- (100) HfF$_{4}$ surface, ligand transfer F* + CH3COOH → CH3COO* + HF, which hands CH3COO to a top Hf atom (originally bonded to 6 F), cell area 1.52 nm²: r2SCAN+rVV10 Bader charge of the reacting Hf atom at the transition state 2.92 e, Bader charge of the reacting F atom at the transition state -0.73 e, Bader charge of the reacting H atom at the transition state 0.73 e
- α-cristobalite SiO$_{2}$(101) surface with 4.9 single silanols/nm², etch step (*O)HfF3 + H2O(g) → *OH + HfF3(OH)(g) (H2O breaking the last Hf-O back bond; once the site has reacted with 2 HF; Hf in place of the reacting Si atom; the site also has a dative bond to *OH), in-plane cell area of 1.63 nm²: r2SCAN+rVV10 (remark: the reference surface relaxed to a lower form; the saddle covers only part of the step; charges from the smooth valence density) Bader charge of the reacting Hf atom at the transition state 2.74 e, Bader charge of the reacting H atom at the transition state 0.68 e
- m-HfO$_{2}$(001), clean surface, etch step PF3(g) → F (on 2 Hf) + PF2 (on 1 Hf and 1 O), with the surface's Hf-O parted (PF3 breaking its P-F bond), cell area 1.06 nm²: r2SCAN+rVV10 (remark: the surface is metastable, as it has a lower form) Bader charge of the reacting Hf atom at the transition state 2.71 e, Bader charge of the reacting O atom at the transition state -1.32 e, Bader charge of the reacting P atom at the transition state 2.28 e, Bader charge of the reacting F atom at the transition state -0.80 e